Simulation summary

| Formula | Symmetry | Case | Theory | Remark | Result |
|---|---|---|---|---|---|
| In₂SnBr₄ | C2/m | - | PET-OMat-S (machine-learned potential) | - | lowest optical phonon at the zone centre (negative if imaginary) 18.80 cm⁻¹ |
| NbZr₂Te₃SSe₂ | Cm | - | rVV10 | - | lowest optical phonon at the zone centre (negative if imaginary) 48.18 cm⁻¹ |
| Sr₂CuAuIn₄ | Amm2 | - | MACE-MPA-0 (machine-learned potential) | - | lowest optical phonon at the zone centre (negative if imaginary) 51.56 cm⁻¹ |
| Sc₅NiAg₄ | P4/mmm | - | PET-OMat-S (machine-learned potential) | - | lowest optical phonon at the zone centre (negative if imaginary) 45.10 cm⁻¹ |
| Hg3CdSe2Te2 | R3m | - | Stillinger-Weber (force field) | - | lowest optical phonon at the zone centre (negative if imaginary) 29.06 cm⁻¹ |
| ordered In₀.₅Al₀.₅S | Cm | - | PET-OMAD-S (machine-learned potential) | - | lowest optical phonon at the zone centre (negative if imaginary) 26.89 cm⁻¹ |
| WCu₈ | I4/mmm | - | EAM (force field) | doubtful: it relaxed to a cell whose proportions differ from the given one's by over 8% | lowest optical phonon at the zone centre (negative if imaginary) -31.33 cm⁻¹ |
| Zr6CSn | R-3 | - | hybrid DFT (HSE06) | - | lowest optical phonon at the zone centre (negative if imaginary) 68.66 cm⁻¹ |
| InAsS₃Se | P1 | - | DFT (PBEsol) | - | lowest optical phonon at the zone centre (negative if imaginary) 59.16 cm⁻¹; mean electronic relative permittivity 7.228; long-wavelength refractive index (mean over directions) 2.688 |
| OsPd8 | I4/mmm | - | DFT (PBEsol) | - | lowest optical phonon at the zone centre (negative if imaginary) 113.9 cm⁻¹ |
| PoPBr | P3m1 | - | rev-vdW-DF2 | - | lowest optical phonon at the zone centre (negative if imaginary) 49.09 cm⁻¹ |
| Mo₂Zr₂S₅Te₃ | P3m1 | - | rVV10 | - | lowest optical phonon at the zone centre (negative if imaginary) 12.77 cm⁻¹ |
| Rh2CoAl2 | I4/mmm | - | PET-OMat-S (machine-learned potential) | - | lowest optical phonon at the zone centre (negative if imaginary) 134.3 cm⁻¹ |
| CaYCu₄ | F4̄3m | - | DFT (PBEsol) | - | lowest optical phonon at the zone centre (negative if imaginary) 98.96 cm⁻¹ |
| AlSc4N5 | R-3m | - | PET-OMat-S (machine-learned potential) | - | lowest optical phonon at the zone centre (negative if imaginary) 119.5 cm⁻¹ |
| K₂MgCl₂I₂ | I4/mmm | - | MACE-MPA-0 (machine-learned potential) | - | lowest optical phonon at the zone centre (negative if imaginary) 41.00 cm⁻¹ |
| CaCdZnSe3 | Imm2 | - | PET-OMAD-S (machine-learned potential) | - | lowest optical phonon at the zone centre (negative if imaginary) 27.91 cm⁻¹ |
| ZrNi₂Cu₃ | P6/mmm | - | PET-OMat-S (machine-learned potential) | - | lowest optical phonon at the zone centre (negative if imaginary) 14.58 cm⁻¹ |
| Ba₂SrRuSe₆ | R3̄ | - | MACE-MPA-0 (machine-learned potential) | - | lowest optical phonon at the zone centre (negative if imaginary) 47.33 cm⁻¹ |
| WCoNi₂Si₅ | Imm2 | - | PET-OMat-S (machine-learned potential) | - | lowest optical phonon at the zone centre (negative if imaginary) 93.47 cm⁻¹ |
| Mo₂Sb₃ | R3̄c | - | DFT (PBEsol) | - | lowest optical phonon at the zone centre (negative if imaginary) 57.56 cm⁻¹ |
| Cs2PdNiH6 | P-3m1 | - | DFT (PBEsol) | - | lowest optical phonon at the zone centre (negative if imaginary) 39.87 cm⁻¹ |
| Pb₃Sc₂O₆ | I4/mmm | - | MACE-MPA-0 (machine-learned potential) | - | lowest optical phonon at the zone centre (negative if imaginary) -79.68 cm⁻¹ |
| VNi₇ | P6̄m2 | - | DFT (r2SCAN) | - | lowest optical phonon at the zone centre (negative if imaginary) 90.94 cm⁻¹ |
| americium oxybromide (AmOBr) | - | free-standing 2D crystal, biaxial in-plane strain ε = +2.25% | DFT (PBEsol) | - | lowest optical phonon at the zone centre (negative if imaginary) 61.75 cm⁻¹ |
| Ba₄Pd | Fdd2 | - | MACE-MPA-0 (machine-learned potential) | - | lowest optical phonon at the zone centre (negative if imaginary) 29.62 cm⁻¹ |
| ScMn₂Ge₄ | I4/mmm | - | MACE-MPA-0 (machine-learned potential) | - | lowest optical phonon at the zone centre (negative if imaginary) 59.81 cm⁻¹ |
| AuCuSe | Cmcm | - | DFT (PBEsol) | - | lowest optical phonon at the zone centre (negative if imaginary) 42.09 cm⁻¹ |
| Y₂ScAlO₆ | R3̄ | uniaxially strained by +1.6% along [0001] | SevenNet-l3i5 (machine-learned potential) | - | lowest optical phonon at the zone centre (negative if imaginary) 107.3 cm⁻¹ |
| Pb₄Si₇C | P3m1 | - | PET-MAD-S 1.6 (machine-learned potential) | - | lowest optical phonon at the zone centre (negative if imaginary) 26.05 cm⁻¹ |
| C4H10F4GeS2 | P21/c | at 6 GPa | HSE06+D3(BJ) | - | lowest optical phonon at the zone centre (negative if imaginary) 13.62 cm⁻¹ |
| Sc₂Ir₃In₂ | R3m | - | MACE-MPA-0 (machine-learned potential) | - | lowest optical phonon at the zone centre (negative if imaginary) 71.32 cm⁻¹ |